DFT results

Compound & Case & Theory & Remark & Result \\
\hline
W(001)/orthorhombic Hf₀.₅Zr₀.₅O₂/W(001) stack with 6.0 extra O atoms per nm² & W atom (bonded to 2 O at 2.07 to 2.20 Å and 6 W at 2.52 to 3.19 Å; 2.1 Å from the defect's centre; in the electrode's outer plane that the polarization points away from) at an O vacancy (1.4 Å outside the electrode's outer plane that the polarization points away from) in a stack & PBEsol ΔSCF on r2SCAN geometries & atoms' shifts narrowly missed their lab check; one small model of the interface; the stack has a lower, rebuilt form; atoms move off their sites; the defect has rebonded away from its first site & core-level W 4f7/2 binding energy (from the Fermi level, calibrated to one measured line) 31.39 eV; core-level W 4f binding-energy shift (relative to the mean line inside the electrode without the defect) 0.34 eV; initial-state part of the W 4f shift (relative to the mean line inside the electrode without the defect) 0.51 eV; final-state (screening) part of the W 4f shift (relative to the mean line inside the electrode without the defect) -0.17 eV \\
α-cristobalite SiO2(101) with 4.9 single silanols per nm² & W atom (in Cl3H2NW; bonded to N and 3 Cl, and to 2 O of the surface) of the adsorbed product of the step O-WCl4* + NH3 → O-WCl3(NH2)* + HCl (earlier: WCl5 binds at O-H and loses Cl as HCl), coverage 0.61 per nm² & PBEsol ΔSCF on r2SCAN+rVV10 geometries & its lab check passed, but had no case like this; its calibration, in a metal, may not carry over; the product may have lower forms; about the mean of a spin-split line; less sure for a transition metal in a compound & core-level W 4f7/2 binding energy (from the vacuum level of the adsorbate-free surface, calibrated to one measured line) 40.13 eV \\
(110) surface of tungsten with a 2×1 superstructure of oxygen in threefold hollows at half-monolayer coverage & surface W atom (bonded to 2 H, O and 10 W; 1.2 Å below the adsorbate-free surface's top heavy atom) beside the adsorbed product of the step H2 → H* + H* (H2 dissociates at a bond to H), adsorbed at a surface density of 0.88 × 10¹⁴ per cm² & PBEsol ΔSCF on r2SCAN+rVV10 geometries & its lab check passed, but had no case like this; the product may have lower forms & core-level W 4f7/2 binding energy (from the Fermi level, calibrated to one measured line) 31.59 eV; core-level W 4f7/2 binding-energy shift (relative to the substrate's own line) 0.20 eV \\
unfunctionalized (101̄0) face of ZnO in the wurtzite structure & W atom (in F4W; bonded to 4 F, and to 2 O of the surface) of the adsorbed product of the step WF5* → WF4* + F* (earlier: WF6 dissociates at its bond to F), adsorbed at a surface density of 0.75 × 10¹⁴ per cm² & HSE06 ΔSCF on r2SCAN+rVV10 geometries & its lab check passed, but had no case like this; its calibration, in a metal, may not carry over; the product may have lower forms; less sure, as electrons probably drifted into a level that the hole pulls down; functionals disagree widely; less sure for a transition metal in a compound & core-level W 4f7/2 binding energy (from the vacuum level of the adsorbate-free surface, calibrated to one measured line) 42.18 eV \\